{"formula": "wurtzite-type ZnO substituted with sodium on 8.33% of the cation sites and compensating oxygen vacancies on 4.17% of the oxygen sites", "case": "unstressed, disorder represented by a single Zn44Na4O46 quasirandom cell", "xc": "r2SCAN", "remark": "not checked against measurements", "static permittivity perpendicular to c (at fixed strain)": 8.57, "static permittivity along c (at fixed strain)": 9.31}
{"formula": "wurtzite-type Zn0.67Mg0.33O containing Ge at 4.17% of cation sites and charge-balancing cation vacancies at 4.17% of cation sites", "case": "unstressed, disorder represented by a single Zn28Mg16Ge2O48 quasirandom cell", "xc": "PBEsol", "remark": "not checked against measurements", "static permittivity perpendicular to c (at fixed strain)": 8.20, "static permittivity along c (at fixed strain)": 9.58}
{"formula": "wurtzite-type ZnO containing Ce at 4.17% of cation sites and charge-balancing cation vacancies at 4.17% of cation sites", "case": "unstressed, disorder represented by a single Zn44Ce2O48 quasirandom cell", "xc": "r2SCAN+rVV10", "remark": "not checked against measurements", "static permittivity perpendicular to c (at fixed strain)": 10.32, "static permittivity along c (at fixed strain)": 11.00}
{"formula": "wurtzite ZnS alloyed with Ca at 8.33% of the cation sites", "case": "unstressed, disorder represented by a single Zn44Ca4S48 quasirandom cell", "xc": "LDA", "remark": "not checked against measurements", "static permittivity perpendicular to c (at fixed strain)": 8.57, "static permittivity along c (at fixed strain)": 9.52, "optical permittivity perpendicular to c": 5.96, "optical permittivity along c": 6.08}
{"formula": "wurtzite GaN with Cr on 8.33% of the cation sites", "case": "stress-free, one quasi-random Ga44Cr4N48 cell", "xc": "r2SCAN+rVV10", "remark": "not checked against measurements; the gap is narrow, which makes responses unsure", "static permittivity perpendicular to c (at fixed strain)": 10.61, "static permittivity along c (at fixed strain)": 12.21}
{"formula": "wurtzite AlN with Be on 4.17% of the cation sites and Ti on 4.17% of the cation sites", "case": "stress-free, one quasi-random Al44Be2Ti2N48 cell", "xc": "PBEsol", "static permittivity perpendicular to c (at fixed strain)": 8.78, "static permittivity along c (at fixed strain)": 10.68}
{"formula": "wurtzite GaN with Li on 8.33% of the cation sites and Ti on 16.7% of the cation sites", "case": "stress-free, one quasi-random Ga36Ti8Li4N48 cell", "xc": "LDA", "remark": "not checked against measurements", "static permittivity perpendicular to c (at fixed strain)": 11.40, "static permittivity along c (at fixed strain)": 12.95}
{"formula": "wurtzite ZnO alloyed with Cd at 8.33% of the cation sites", "case": "film orientation (0001), +2% biaxial strain, Zn44Cd4O48 simulation cell, one quasi-random structure", "xc": "PBEsol", "remark": "not checked against measurements; the gap is narrow, which makes responses unsure", "static permittivity perpendicular to c (at fixed strain)": 11.01, "static permittivity along c (at fixed strain)": 11.89}
{"formula": "beryllium- and germanium-codoped wurtzite GaN, with 25% and 25% of cation sites occupied, respectively", "case": "unstressed, disorder represented by a single Ga24Be12Ge12N48 quasirandom cell", "xc": "PBEsol", "remark": "not checked against measurements", "static permittivity perpendicular to c (at fixed strain)": 10.55, "static permittivity along c (at fixed strain)": 11.63}
{"formula": "wurtzite ZnS alloyed with Mg at 41.7% of the cation sites", "case": "unstressed, disorder represented by a single Zn28Mg20S48 quasirandom cell", "xc": "LDA", "remark": "not checked against measurements", "static permittivity perpendicular to c (at fixed strain)": 7.73, "static permittivity along c (at fixed strain)": 8.20, "optical permittivity perpendicular to c": 5.23, "optical permittivity along c": 5.33}